Crystal & Space group & Case & Method & Remark & ¹⁷⁷Hf Fermi contact hyperfine interaction [MHz] & ¹⁷⁷Hf anisotropic hyperfine parameter b (A∥ = a + 2b) [MHz] \\
\hline
hexagonal germanium dioxide & - & Hf-on-Ge substitution adjacent to a missing Ge atom ($\mathrm{Hf_{Ge}}$–$\mathrm{v_{Ge}}$), charge -1, spin 1/2, about C1 symmetry, nucleus: Hf with 6 O at 1.97 to 2.57 Å, part of the defect, 2.57 Å from the atom with the most spin & PBEsol on HSE06 geometries & the isotropic part lacks core polarization & -5.12 & -0.24 \\
monoclinic HfO2 & P21/c & C on O's site next to La on Hf's site, charge +2, spin 1/2, on the O site with 3 Hf at a mean 2.08 Å, about C1 symmetry, nucleus: Hf with 7 O at 2.02 to 2.27 Å, 3.21 Å from the atom with the most spin & HSE & the isotropic part lacks core polarization & 30.5 & 2.01 \\